Crystal, Space group, Case, Method, Remark, Result
N2SnZn, R3m, +0.75% biaxial strain in the (11-20) plane, DFT-PBE, -, energy relative to the unstrained structure 1.061 meV/atom; mean in-plane stress σ_∥ (positive = tensile) 1.743 GPa
MnP-type PdSn, -, "+2% biaxial strain in the (100) plane, other dimensions held", DFT (r2SCAN), doubtful, energy relative to the unstrained structure 10.02 meV/atom
GaAl7N8, Pmm2, +1% uniaxial strain along [001], DFT-PBEsol, -, energy relative to the unstrained structure 0.566 meV/atom; applied uniaxial stress (σ > 0 for tension) 1.788 GPa
alpha-Bi2O3, P21/c, "+3% biaxial strain in the (010) plane, other dimensions held", CHGNet 0.3.0+D3(BJ) (machine-learned potential), doubtful: it relaxed to a cell whose proportions differ from the given one's by over 8%, energy relative to the unstrained structure 11.62 meV/atom; mean in-plane stress σ_∥ (positive = tensile) 3.766 GPa
MgO2Zn, R-3m, -3% uniaxial strain along [0001], AM05, -, energy relative to the unstrained structure 7.689 meV/atom; applied uniaxial stress (σ > 0 for tension) -7.803 GPa
B2 ScAl, Pm-3m, -1.2% biaxial strain in the (001) plane, PET-OMAD-S (machine-learned potential), -, energy relative to the unstrained structure 1.092 meV/atom; mean in-plane stress σ_∥ (positive = tensile) -0.712 GPa
CeO3Sr, P3m1, -1% biaxial strain in the (0001) plane, DFT-PBE, -, energy relative to the unstrained structure 2.461 meV/atom; mean in-plane stress σ_∥ (positive = tensile) -2.357 GPa
Al2As3In, C222, "+1.6% uniaxial strain along [010], other dimensions held", MACE-MPA-0+D3(BJ) (machine-learned potential), -, energy relative to the unstrained structure 1.847 meV/atom; applied uniaxial stress (σ > 0 for tension) 1.492 GPa
AgAlO8Pt3, R3m, -1% biaxial strain in the (0001) plane, MACE-MPA-0+D3(BJ) (machine-learned potential), -, energy relative to the unstrained structure 2.031 meV/atom; mean in-plane stress σ_∥ (positive = tensile) -2.769 GPa
Hf2ZrNbN4, Cmmm, "-4.5% uniaxial strain along [001], other dimensions held", PET-OMAD-S (machine-learned potential), -, energy relative to the unstrained structure 33.70 meV/atom; applied uniaxial stress (σ > 0 for tension) -22.89 GPa
rhombohedral AlLaO3, R-3c, +1% uniaxial strain along [0001], vdW-DF, -, energy relative to the unstrained structure 1.187 meV/atom; applied uniaxial stress (σ > 0 for tension) 3.276 GPa
N6Nb2Ta3V, P3, "+2.4% biaxial strain in the (0001) plane, other dimensions held", MACE-MPA-0 (machine-learned potential), -, energy relative to the unstrained structure 21.13 meV/atom; mean in-plane stress σ_∥ (positive = tensile) 11.92 GPa
3R-CuO2Rh, -, +1.5% shear strain between [0001] and [1-100], SevenNet-0 (machine-learned potential), -, energy relative to the unstrained structure 0.165 meV/atom; shearing stress 0.286 GPa
ZrSi2O6, C222, "-4.5% biaxial strain in the (100) plane, other dimensions held", rigid-ion Morse (force field), -, energy relative to the unstrained structure 46.35 meV/atom; mean in-plane stress σ_∥ (positive = tensile) -9.068 GPa
MoTe2, -, "sheet, +3% uniaxial strain along a shortest lattice vector", DFT (LDA), -, "energy relative to the unstrained structure 4.074 meV/atom; in-plane uniaxial stress (+ tensile, − compressive) 1.468 N/m"
CdTeMoO6, -, "sheet, +3% uniaxial strain in its plane, at right angles to a shortest lattice vector, other dimensions held", DFT-PBEsol, -, "energy relative to the unstrained structure 3.104 meV/atom; in-plane uniaxial stress (+ tensile, − compressive) 2.560 N/m"
Bi2Ge2Te5, Cm, -1% uniaxial strain along [010], DFT-PBEsol, -, energy relative to the unstrained structure 1.310 meV/atom; applied uniaxial stress (σ > 0 for tension) -1.297 GPa
Al6NbTi, Cmmm, "-1.5% uniaxial strain along [100], other dimensions held", PET-OMat-S (machine-learned potential), -, energy relative to the unstrained structure 3.067 meV/atom; applied uniaxial stress (σ > 0 for tension) -4.240 GPa
wurtzite BN, -, +1.12% shear strain between [1-100] and [11-20], PET-OMAD-S (machine-learned potential), -, energy relative to the unstrained structure 0.822 meV/atom; shearing stress 4.014 GPa
4H-SiC, P63mc, "+4.5% biaxial strain in the (0001) plane, other dimensions held", MACE-MPA-0 (machine-learned potential), -, energy relative to the unstrained structure 72.38 meV/atom; mean in-plane stress σ_∥ (positive = tensile) 21.83 GPa
SeSn, -, "nanosheet, +4.5% biaxial strain in its plane", DFT-PBE, -, energy relative to the unstrained structure 23.23 meV/atom; mean normal membrane stress (tension positive) 1.463 N/m
layered hexagonal AlN, P63/mmc, -0.75% biaxial strain in the (10-10) plane, rev-vdW-DF2, -, energy relative to the unstrained structure 1.080 meV/atom; mean in-plane stress σ_∥ (positive = tensile) -2.346 GPa
LiMnSeTe, Cm, "+3% uniaxial strain along [100], other dimensions held", PET-OMat-S (machine-learned potential), doubtful: it relaxed to a cell whose proportions differ from the given one's by over 8%, energy relative to the unstrained structure 3.458 meV/atom; applied uniaxial stress (σ > 0 for tension) 1.431 GPa
LaO6Sc2Y, P-3m1, +1% biaxial strain in the (10-10) plane, MACE-MPA-0 (machine-learned potential), -, energy relative to the unstrained structure 1.826 meV/atom; mean in-plane stress σ_∥ (positive = tensile) 1.990 GPa